crystal; symmetry; system; theory; remark; ionisation energy [eV]
rubidium hydrogen sulfide (RbHS); P2_1/m, #11; (010) slab, 5.0 Å thick film; DFT-HSE06; -; 5.44
GeSi2; I41/amd; (110) surface, 8.3 Å film, hydrogen-capped; DFT-HSE06; -; 5.40
BaAg2HfSe4; I222; (100) surface, 10.0 Å film; sX-LDA; -; 6.32
HgMnRb2Cl6(100) surface; Fm-3m, #225; 10.8 Å thick film; HISS; not the ground state; 7.13
CaNaP(110) surface; F-43m, #216; 9.5 Å thick film; TASK; -; 3.67
Na2KP; -; (110) surface slab, with a thickness of about 8 Å, orientation given in the ordered crystal's own axes; DFT (LDA); -; 2.68
MoYO3(100) surface; Pnma, #62; 8.8 Å thick film; DFT-HSE06; not the ground state; 3.87
SnCsS3(110) surface; P-1, #2; 10.8 Å thick film; DFT-PBEsol; -; 5.29
Li3ClI2(100) surface; Imm2, #44; 8.6 Å thick film; DFT-PBEsol; -; 6.57
ZnCdMgTe3(010) surface; Imm2, #44; 4.5 Å thick film; DFT-HSE06; -; 6.05
GaIn4P4Sb(100) surface; Imm2, #44; 8.4 Å thick film; DFT-r2SCAN; -; 4.77
Sn2Si5(001) surface; C2/m, #12; slab thickness 9.2 Å, H-passivated; HISS; -; 5.16
In2BPAs2(100) surface; Imm2, #44; 7.6 Å thick film; v2-sregTM; -; 4.48
bismuth(III) telluride (Bi2Te3); -; isolated sheet; DFT (LDA); -; 5.44
TlAsTe2(11-20) surface; R3m, #160; 10.4 Å thick film; r2SCAN+rVV10; -; 4.86
GaBiO3(001) surface; P2_1/c, #14; 3.8 Å thick film; DFT-HSE06; -; 6.71